Simulation summary

r2SCAN gives CaY4In5 [P4/mmm, no. 123] an interband ε2 (0.5 eV) of 34, an interband ε2 (0.75 eV) of 29, an interband ε2 (1 eV) of 31, an interband ε2 (1.25 eV) of 37, an interband ε2 (1.5 eV) of 31 and an interband ε2 (2 eV) of 24.
r2SCAN predicts that MgPd4GaAl2 [R-3m, no. 166] has an interband ε2 (3 eV) of 7.5 and an interband ε2 (5 eV) of 6.4.
r2SCAN predicts that Y2Pt4CuSb3 [P-4m2] has an interband ε2 (3 eV) of 12 and an interband ε2 (5 eV) of 7.4.
r2SCAN gives AuRhSe4 [C2/m, no. 12] an interband ε2 (3 eV) of 15 and an interband ε2 (5 eV) of 7.2.
r2SCAN gives SrNbO3 [Pnma] an interband ε2 (3 eV) of 0.49 and an interband ε2 (5 eV) of 1.4.
r2SCAN gives TiAgB [R-3m, no. 166] an interband ε2 (0.5 eV) of 48, an interband ε2 (0.75 eV) of 61, an interband ε2 (1 eV) of 52, an interband ε2 (1.25 eV) of 55, an interband ε2 (1.5 eV) of 34 and an interband ε2 (2 eV) of 13.
r2SCAN gives Mg8Pd2In [C2/m, no. 12] an interband ε2 (0.5 eV) of 111, an interband ε2 (0.75 eV) of 83, an interband ε2 (1 eV) of 66, an interband ε2 (1.25 eV) of 43, an interband ε2 (1.5 eV) of 31 and an interband ε2 (2 eV) of 14.
r2SCAN predicts that Zr5Ni4P4 [I4/m] has an interband ε2 (0.5 eV) of 60, an interband ε2 (0.75 eV) of 45, an interband ε2 (1 eV) of 30, an interband ε2 (1.25 eV) of 23, an interband ε2 (1.5 eV) of 21 and an interband ε2 (2 eV) of 18.
r2SCAN predicts that Sr5Sn3 [I4/mcm, no. 140] has an interband ε2 (3 eV) of 8.4 and an interband ε2 (5 eV) of 4.6.
r2SCAN gives Ba2Au4InSi3 [P-4m2, no. 115] an interband ε2 (0.5 eV) of 57, an interband ε2 (0.75 eV) of 28, an interband ε2 (1 eV) of 21, an interband ε2 (1.25 eV) of 17, an interband ε2 (1.5 eV) of 15 and an interband ε2 (2 eV) of 17.
r2SCAN predicts that SrMg3In4 [P4/mmm, no. 123] has an interband ε2 (0.5 eV) of 111, an interband ε2 (0.75 eV) of 67, an interband ε2 (1 eV) of 53, an interband ε2 (1.25 eV) of 32, an interband ε2 (1.5 eV) of 21 and an interband ε2 (2 eV) of 12.
r2SCAN predicts that YPt2Sn2 [P4/nmm, no. 129] has an interband ε2 (0.5 eV) of 36, an interband ε2 (0.75 eV) of 24, an interband ε2 (1 eV) of 22, an interband ε2 (1.25 eV) of 18, an interband ε2 (1.5 eV) of 15 and an interband ε2 (2 eV) of 14.
r2SCAN predicts that Sc3Cu4Si4 [Immm, no. 71] has an interband ε2 (3 eV) of 17 and an interband ε2 (5 eV) of 10.
r²SCAN+U gives MnCr2MoO8 [Cmmm, no. 65] an interband ε2 (3 eV) of 3.0 and an interband ε2 (5 eV) of 6.5.
r2SCAN gives Y2Ni3Ge [P63/mmc, no. 194] an interband ε2 (0.5 eV) of 52, an interband ε2 (0.75 eV) of 42, an interband ε2 (1 eV) of 33, an interband ε2 (1.25 eV) of 33, an interband ε2 (1.5 eV) of 28 and an interband ε2 (2 eV) of 23.
r2SCAN gives InGa2Al [Pmmm] an interband ε2 (0.5 eV) of 134, an interband ε2 (0.75 eV) of 141, an interband ε2 (1 eV) of 98, an interband ε2 (1.25 eV) of 56, an interband ε2 (1.5 eV) of 38 and an interband ε2 (2 eV) of 19.
r2SCAN gives Pd6PtIn2 [Fmmm, no. 69] an interband ε2 (0.5 eV) of 51, an interband ε2 (0.75 eV) of 38, an interband ε2 (1 eV) of 34, an interband ε2 (1.25 eV) of 27, an interband ε2 (1.5 eV) of 23 and an interband ε2 (2 eV) of 15.
r2SCAN predicts that Zr6PtSn2 [P-62m, no. 189] has an interband ε2 (0.5 eV) of 45, an interband ε2 (0.75 eV) of 32, an interband ε2 (1 eV) of 25, an interband ε2 (1.25 eV) of 28, an interband ε2 (1.5 eV) of 28 and an interband ε2 (2 eV) of 18.
r2SCAN gives Heusler Ni2MnAl an interband ε2 (3 eV) of 7.8 and an interband ε2 (5 eV) of 6.5.
r2SCAN predicts that MgIr4 [I4/m] has an interband ε2 (3 eV) of 22 and an interband ε2 (5 eV) of 7.1.
r2SCAN gives Ba2IrGa6 [P-3m1, no. 164] an interband ε2 (0.5 eV) of 66, an interband ε2 (0.75 eV) of 49, an interband ε2 (1 eV) of 40, an interband ε2 (1.25 eV) of 33, an interband ε2 (1.5 eV) of 26 and an interband ε2 (2 eV) of 16.
r2SCAN gives Zr2Se [P4/nmm, no. 129] an interband ε2 (0.5 eV) of 12, an interband ε2 (0.75 eV) of 17, an interband ε2 (1 eV) of 28, an interband ε2 (1.25 eV) of 25, an interband ε2 (1.5 eV) of 20 and an interband ε2 (2 eV) of 17.
r2SCAN predicts that SrMg5In6 [Cmmm, no. 65] has an interband ε2 (0.5 eV) of 149, an interband ε2 (0.75 eV) of 70, an interband ε2 (1 eV) of 49, an interband ε2 (1.25 eV) of 37, an interband ε2 (1.5 eV) of 24 and an interband ε2 (2 eV) of 15.
r2SCAN gives ZrNb2P [Cmcm, no. 63] an interband ε2 (3 eV) of 17 and an interband ε2 (5 eV) of 12.